zirconia [Pnma], under 1.5 GPa / GGA-PBEsol (remark: doubtful) / direction-averaged hole mass mh (harmonic mean) 1.215 m0
In4GeP2Te [I-42m] / HSE / CBM effective mass 0.05 m0
CuMgBa [P4/nmm], -2% biaxial strain parallel to (001) / PET-OMAD-S (machine-learned potential) / volume 29.1 Å^3/atom
AgLa₄Se₇ [C2/m] / GGA-PBEsol / computed band gap 0.00 eV